[rev-vdW-DF2//r2SCAN+rVV10] rearranged form of amorphous Ta2O5 with OH, after adsorbing 4.7 HF per nm², reaction HF(g) → HF(surface, split or whole), 1.27 nm² cell (remark: not checked against measurements; a rebuilt layer, which a real surface needn't reach; one patch of a glass that a learned potential made): mean reaction energy (from zero up to this coverage) = -1.16 eV, mean reaction energy (from 3.1 per nm² up to this coverage) = -0.84 eV
[HSE06//r2SCAN+rVV10] hydroxylated monoclinic HfO2(-111), with 2.3 terminal OH and 2.3 bridging OH per nm², after replacing 1.5 OH per nm² by Br, reaction OH(surface) + 1/2 Br2(g) → Br(surface) + 1/2 O2(g) + 1/2 H2(g), surface unit cell of 1.31 nm² (remark: not checked against measurements): mean reaction energy (from zero up to this coverage) = 1.50 eV
[rev-vdW-DF2//r2SCAN+rVV10] initially bare AlN(10-10), after adsorbing 9.7 HF per nm², reaction HF(g) → HF(surface, split or whole), 0.93 nm² cell (remark: not checked against measurements; a rebuilt layer, which a real surface needn't reach): mean reaction energy (from zero up to this coverage) = -2.60 eV, mean reaction energy (from 6.5 per nm² up to this coverage) = -0.96 eV
[rev-vdW-DF2//r2SCAN+rVV10] initially bare monoclinic ZrO2(-111), after replacing 10.5 O per nm² by S, reaction O(surface) + 1/2 S2(g) → S(surface) + 1/2 O2(g), 1.33 nm² cell (remark: not checked against measurements; a rebuilt layer, which a real surface needn't reach): mean reaction energy (from zero up to this coverage) = 2.12 eV
[rev-vdW-DF2//r2SCAN+rVV10] hydroxylated α-Al2O3(0001), with 15.3 bridging OH per nm², after replacing 5.1 OH per nm² by F, reaction OH(surface) + 1/2 F2(g) → F(surface) + 1/2 O2(g) + 1/2 H2(g), 1.37 nm² cell (remark: not checked against measurements): mean reaction energy (from zero up to this coverage) = -0.94 eV
[RPBE//r2SCAN+rVV10] Si(111), with one H on each top Si atom, after replacing 5.2 H per nm² by Br, reaction H(surface) + HBr(g) → Br(surface) + H2(g), 1.15 nm² cell (remark: r2SCAN+rVV10 missed its lab check on metals): mean reaction energy (from zero up to this coverage) = -0.57 eV, mean reaction energy (from 2.6 per nm² up to this coverage) = -0.45 eV
[HSE06//r2SCAN+rVV10] (111)-oriented bixbyite In2O3 with 0.6 oxygen atoms per nm² of its clean surface exchanged for fluorine at 2 F per O, reaction O(surface) + 2 HF(g) → 2 F(surface) + H2O(g), surface unit cell of 1.78 nm² (remark: not checked against measurements): mean reaction energy (from zero up to this coverage) = -2.05 eV
[RPA@PBEsol//r2SCAN+rVV10] OH-terminated amorphous SiO2 (restructured, HCl uptake of 4.1 molecules nm⁻²), reaction HCl(g) → HCl(surface, split or whole), surface unit cell of 1.45 nm² (remark: not checked against measurements; a rebuilt layer, which a real surface needn't reach; one patch of a glass that a learned potential made): mean reaction energy (from zero up to this coverage) = -0.32 eV
[rev-vdW-DF2//r2SCAN+rVV10] S-adsorbed RuAl(110) (θ = 4.0 S/nm², initially adsorbate-free surface), reaction H2S(g) → S(surface) + H2(g), surface unit cell of 1.00 nm² (remark: r2SCAN+rVV10 missed its lab check; r2SCAN+rVV10's magnetism here may be an artefact): mean reaction energy (from zero up to this coverage) = -2.23 eV
[RPBE//r2SCAN+rVV10] H-covered Cu(110) at a coverage of 8.4 H atoms/nm², starting from the clean surface, reaction 1/2 H2(g) → H(surface), surface unit cell of 0.72 nm² (remark: r2SCAN+rVV10 missed its lab check): mean reaction energy (from zero up to this coverage) = -0.03 eV, mean reaction energy (from 5.6 per nm² up to this coverage) = -0.07 eV
[r2SCAN+rVV10] H/Si0.5Ge0.5(100)-(2×1) (one H per dimer atom) + 19.6 O(ads) per nm², reaction 1/2 O2(g) → O(surface), surface unit cell of 1.23 nm² (remark: this method missed its lab check on metals; a rebuilt layer, which a real surface needn't reach; one random arrangement of the alloy): mean reaction energy (from zero up to this coverage) = -3.78 eV, mean reaction energy (from 13.1 per nm² up to this coverage) = -3.61 eV
[HSE06//r2SCAN+rVV10] hydroxylated h-La2O3(0001) (rearranged, surface OH) after OH → Br substitution at 7.5 nm⁻², reaction OH(surface) + 1/2 Br2(g) → Br(surface) + 1/2 O2(g) + 1/2 H2(g), surface unit cell of 1.20 nm² (remark: not checked against measurements; a rebuilt layer, which a real surface needn't reach): mean reaction energy (from zero up to this coverage) = 1.13 eV
[rev-vdW-DF2//r2SCAN+rVV10] H-covered W(110) at a coverage of 1.2 H atoms/nm², starting from the clean surface, reaction 1/2 H2(g) → H(surface), surface unit cell of 0.85 nm² (remark: r2SCAN+rVV10 missed its lab check): mean reaction energy (from zero up to this coverage) = -0.71 eV
[RPBE//r2SCAN+rVV10] Br-covered Al(111) at a coverage of 1.2 Br atoms/nm², starting from the clean surface, reaction Br(g) → Br(surface), surface unit cell of 0.83 nm² (remark: r2SCAN+rVV10 missed its lab check): mean reaction energy (from zero up to this coverage) = -2.63 eV
[RPBE//r2SCAN+rVV10] S-covered Ir(111) at a coverage of 1.3 S atoms/nm², starting from the clean surface, reaction H2S(g) → S(surface) + H2(g), surface unit cell of 0.76 nm² (remark: r2SCAN+rVV10 missed its lab check): mean reaction energy (from zero up to this coverage) = -1.81 eV
[rev-vdW-DF2//r2SCAN+rVV10] initially bare Mo(110), after adsorbing 4.8 Br per nm², reaction HBr(g) → Br(surface) + 1/2 H2(g), 0.84 nm² cell (remark: r2SCAN+rVV10 missed its lab check): mean reaction energy (from zero up to this coverage) = -2.38 eV